Computed values

[r2SCAN] Ti5Si3 [P63/mcm], K on Ti's site, the lowest of the inequivalent sites (remark: not checked against measurements): K impurity formation energy, referenced to bulk K and bulk Ti = 5.35 eV
[r²SCAN + T-matrix and Boltzmann transport] zinc-blende InAs [F-43m], interstitial Zn, charge +2, no free-carrier scattering (remark: this method missed its lab check on dopants that give free carriers; the defect's scattering is probably a little low; the host's gap nearly or wholly closes in this functional): κph (T = 300 K, n_def = 1 × 10¹⁷ cm⁻³) = 24.1 W/m-K, lattice thermal conductivity at 300 K for a defect concentration of 1 × 10¹⁸ cm⁻³ = 23.9 W/m-K, κph (T = 300 K, n_def = 1 × 10¹⁹ cm⁻³) = 21.9 W/m-K, κ_latt(300 K) at a defect concentration of 1×10²⁰ cm⁻³ = 14.8 W/m-K, 300 K lattice thermal conductivity at a defect density of 1E21 cm-3 = 7.20 W/m-K
[HISS] V_O + 2H near the SiO2/4H-SiC(11-20) interface, 0.6 Å into the a-SiO2 from interface 1 (remark: one site in one model; one charge is only metastable; the passivant doesn't stay bonded at the defect; the same calculation in HSE06 missed its lab check): (0/-1) charge transition level above the VBM of 4H-SiC = 4.64 eV, (0/-2) charge transition level above the VBM of 4H-SiC = 4.29 eV
[RPBE//r²SCAN+rVV10] initially adsorbate-free p(2×2) buckled-dimer Si0.5Ge0.5(100), bearing 13.1 adsorbed O atoms per nm², removal of one surface atom as SiO(g), cell area 1.23 nm² (remark: not checked against measurements; a rebuilt layer, which a real surface needn't reach; an upper bound; one random arrangement of the alloy): energy cost of removal at the easiest site found, with any ligands abstracted from the surface = 4.04 eV
[ωB97M-V with measured sublimation enthalpies] overall reaction WBr5(g) + (5/4) N2H4(g) = W(s) + (5/4) N2(g) + 5 HBr(g) (remark: this method missed its lab check): change in enthalpy on reaction, ΔH, at 298 K = -1.15 eV
[PBEsol] cobalt diffusion along the Σ5 (310)[001] symmetric tilt grain boundary in fcc copper (remark: the same calculation in r2SCAN missed its lab check): energy change on segregation from the lowest-energy site in bulk Cu (negative if energetically favourable) = -0.01 eV
[harmonic transition-state theory on RPBE//rev-vdW-DF2] reaction HfCpNCl2* → HfCpNCl* + Cl* on Hf/N-terminated HfN(100): lg(k_fwd/s⁻¹) at 200 °C = 11.6, lg(k_fwd/s⁻¹) at 300 °C = 11.7, lg(k_fwd/s⁻¹) at 400 °C = 11.8, common logarithm of the rate constant of the back reaction in s⁻¹ per site, at 300 °C and unit coverages = 6.7
[DD-PBE0] fluorine incorporated in place of oxygen in the amorphous Ga2O3 network, at the position of a host O atom formerly bound to Ga (1.82 Å), Ga (1.84 Å) and Ga (1.89 Å) (remark: a learned potential made the glass; not checked against measurements; one site in one model): Fermi level, counted upwards from the conduction band minimum, at which the ion takes two electrons and parts into a neutral O vacancy and a distant ion (charge +1) = -0.64 eV
[HSE06 on r²SCAN geometries] amorphous In-Ga-Zn-O (In:Ga:Zn = 2:1:3), In atom (neighbours O at 2.09, 2.13, 2.22, 2.26 and 2.33 Å; H at 1.92 Å; nearest metal Zn at 2.92 Å; 1.92 Å from the defect) at interstitial H (charge -1; as H on metal; nearest metals In at 1.9 Å, In at 2.0 Å, In at 3.0 Å, Zn at 3.5 Å and Zn at 3.6 Å) (remark: such values missed their lab check, which had only other elements; a learned potential made the glass; usually not the lowest form at this charge; includes a lasting rearrangement of the glass): C_Q (e²qQ/h) of ¹¹⁵In = 128 MHz, electric-field-gradient (EFG) asymmetry η = 0.86
[HSE06 ΔSCF on r²SCAN+rVV10 geometries] hydroxylated α-cristobalite SiO2(101) (single silanols, 4.9 OH/nm²), W atom (in CH3F4W; bonded to 4 F and C, and to O of the surface) of the adsorbed product of the step O-WF5* + AlMe3 → O-WMeF4* + AlMe2F (earlier: WF6 binds at O-H and loses F as HF), adsorption density 0.61 nm⁻² (remark: not checked against measurements; the product may have lower forms; less sure, as electrons probably drifted into a level that the hole pulls down; less sure for a transition metal in a compound): ΔBE(W 4f7/2) vs. gas-phase WF6 (reference W bonded to 6 F) = -2.90 eV
[HSE06] a Si dangling bond (backed by three Si) near the interface of Al2O3 on Si(001), 0.5 Å into the Si from interface 2, the lower (001) face of Si against Al2O3, total charge 0, reaction: Si-F + H2O → Si-OH + HF (remark: one path at one site in one model; an end point may not be fully relaxed; not checked against measurements): IS energy vs. isolated neutral passivated site + H2O(g) = -0.16 eV
[DD-r²SCAN] Si2N2O [Cmc21], Sc on Si's site, net spin 1 μB at charge 0 and 0 μB at charge -1: offset ΔQ of the potential energy curve minima for charge states 0 and -1 = 2.07 amu^½ Å, largest shift in atomic position between the relaxed 0 and -1 charge states = 0.23 Å
[r²SCAN+rVV10] a single Hf adatom on Mg(0001) (remark: this method missed its lab check on barriers; the adatom is partly embedded, or the surface buckles under it): lowest-barrier direction's hop activation energy = 0.066 eV
[ωB97M-V//ωB97X-D3(BJ)] the gas-phase dissociation ZrCl3(hmds)⁺ → ZrCl3 + hmds⁺ (rearranged), hmds: bis(trimethylsilyl)amido (remark: not checked against measurements): dissociation energy D_0 = 1.42 eV
[r2SCAN] gold dialuminide (AuAl2) [Fm-3m], Ru dissolved, chemical-potential range limited by precipitation of the pure elements or by vacancies forming spontaneously, without other compounds as competing phases (remark: this method missed its lab check; this route is in doubt): Au-rich equilibrium activation enthalpy of diffusion via V_Al, with its most stable site as the zero of energy = 3.17 eV, equilibrium activation energy for diffusion by the Al vacancy mechanism, relative to its most stable site (Al-rich limit) = 6.07 eV
[HSE06 at r²SCAN's lattice] wurtzite GaN [P63mc], In on Ga's site next to interstitial F, charge -1, Cs symmetry, local vibrational mode: the 3rd highest of 7 found about its light atoms, mostly of atoms other than the defect's F (remark: further local modes may be missing): harmonic frequency = 793 cm^-1
[r2SCAN] amorphous In-Ga-Zn-O (In:Ga:Zn = 4:1:1), O atom (bonded to 3 In; to 4 In without the defect; 2.93 Å from the defect) at an O vacancy with one H 3.2 Å away (charge -1; as H on metal; the missing O was bonded to 2 In, 1 Ga and 1 Zn; the metals nearest to the vacant site are Ga at 1.5 Å, In at 1.9 Å, In at 2.1 Å, Ga at 3.7 Å and In at 3.8 Å) (remark: not checked against measurements; a learned potential made the glass; it may ionize in a larger cell; metals trap two of the electrons, and in HSE06 such forms are almost never as stable as charge +1; includes a lasting rearrangement of the glass; without the cell's charged background, about 0.2 eV higher per unit of positive charge; with the core hole its sign may differ): ΔEB(O 1s, initial state) with respect to the pristine-film O average = 0.35 eV, O 1s binding energy shift without final-state effects, relative to the same atom in the absence of the defect = -0.02 eV
[DLPNO-CCSD(T)/CBS//B3LYP-D4 plus ωB97M-V/SMD solvation] breaking of the silicon–silicon bond in SiH3-SiH3 (a molecular model of silicon) by the OH⁻ ion in water, 1 further explicit water, etchant at 1 mol/L, associative path (remark: this method missed its lab check; with so few waters the barrier may be far off): Gibbs free energy barrier at 25 °C (largest rise from the reactants or any preceding minimum) = 39.9 kJ/mol, log10 of the Eyring rate constant per bond (s⁻¹) at 25 °C and 1 M etchant = 5.8
[ωB97M-V/SMD//B3LYP-D4 with 12 explicit outer waters] reaction [Zn(H2O)6]²⁺ + C5H10NO2S⁻ ⇌ [Zn(C5H10NO2S)(H2O)3]⁺ + 3 H2O in aqueous solution, ligand, in any protonation state: L-methioninate (remark: this method missed its lab check; the method's mean absolute error on like measurements is 2.5 log units): log10 K_assoc at T = 25 °C = 7.8, ΔG°_rxn(25 °C) = -44.4 kJ/mol
[HSE06 on r²SCAN+rVV10 geometries] free-standing (010) slab of polar orthorhombic (Pca21) Hf0.5Zr0.5O2 with 6 cation layers, (1×2) surface cell, no adsorbates, polar axis along [001], Hf and Zr on alternating planes (remark: not checked against measurements; it may have no barrier to the lower form; only metastable; the k-mesh can miss a band edge): electron affinity χ referenced to the bulk CBM on the side with the higher vacuum level = 3.58 eV, Eea relative to the bulk conduction-band edge (face with the lower vacuum energy) = 2.73 eV
[r²SCAN with semicore states] amorphous In-Ga-Zn oxide (In:Ga:Zn = 5:1:3), Ga atom (bonded to 4 O at 1.84 to 1.88 Å), defect-free, quenched sample 5 (remark: such values missed their lab check; a learned potential made the glass): ⁷¹Ga C_Q = 9.7 MHz
[HSE06-D3(BJ) on r²SCAN+rVV10 geometries] one H2 molecule on free-standing pristine monolayer 1H-MoS2 (remark: r2SCAN+rVV10 missed its lab check on the few such cases measured; assumes that the spin changes freely; the gas bonds to the opening on its way, and may stay there; the molecule splits and forms again on the way; partly strain, at r2SCAN+rVV10's lattice constant): through-plane migration barrier (physisorbed state → TS) = 4.13 eV
[RPBE//r²SCAN+rVV10] GaAs(100) 2×2 reconstruction with one H per surface As dimer, etch step *AsH + HI(g) → I (on 2 Ga) + *AsH-H (HI splitting its H-I bond), cell area 1.28 nm² (remark: not checked against measurements): intrinsic barrier from the adsorbed state = 0.62 eV, transition-state energy relative to the separated reactants = 0.75 eV, Eb,rev = 1.24 eV, Ea,overall (largest rise from any state to a later one) = 0.75 eV
[HSE06 ΔSCF on r²SCAN+rVV10 geometries] hydroxylated monoclinic HfO2(-111), with 2.3 terminal OH and 2.3 bridging OH per nm², C atom (bonded to H and 2 C; one of 5 alike) of intact adsorbed PhSH, coverage 0.76 per nm² (remark: not checked against measurements): core-level C 1s binding-energy shift (relative to C bonded to H and 2 C in gaseous PhSH, a mean over 5 such atoms) = -0.52 eV